## a-InGaZnO4, O atom (bonded to 3 In and 1 Zn; 3.33 Å from the defect) at an O vacancy (charge +2; the missing O was bonded to 1 In, 1 Ga and 1 Zn; nearest metals Zn at 2.3 Å, In at 2.6 Å, Ga at 2.7 Å, Zn at 3.2 Å and In at 3.4 Å)
HSE06 on r2SCAN geometries results
remark: such values missed their lab check; a learned potential made the glass
C_Q(¹⁷O): 4.69 MHz